Calculations on Cr₂LaSiGeC in P4mm with LDA+SOC yield a density of states within about 0.4 eV of the Fermi level of 0.868 states/eV per atom, a largest spin moment on one atom of 0.608 μB and a largest orbital moment on one atom, in size of 0.002 μB.
With r2SCAN, we obtain for Cr₂WO₈ in P-3m1 a density of states within about 0.4 eV of the Fermi level of 0.312 states/eV per atom.
Calculations on Pd₃NiSi₈ in Pm-3m with r²SCAN+rVV10 (remark: doubtful) yield a density of states within about 0.4 eV of the Fermi level of 0.292 states/eV per atom.
With PBEsol, we obtain for In₃Cd₂NaBa₆ in Immm (biaxially strained by +1% in the (010) plane) a density of states within about 0.4 eV of the Fermi level of 0.804 states/eV per atom, an energy relative to the unstrained cell of 0.893 meV/atom and a mean in-plane stress, positive in tension of 0.346 GPa.